First-principles data

We ran r²SCAN+rVV10 on a free-standing (010) film of 6 cation layers cut from monoclinic (P21/c) HfO2 (bare) (remark: not checked against measurements) and found that its surface stress σ_s parallel to the 5.09 Å side of the cell (+ tensile, − compressive) is 0.92 N/m, its τ_⊥ (surface stress normal to the 5.09 Å cell edge, tension positive) is 5.23 N/m and its magnitude of the surface stress f_xy (x along the 5.09 Å cell edge) is 0.34 N/m.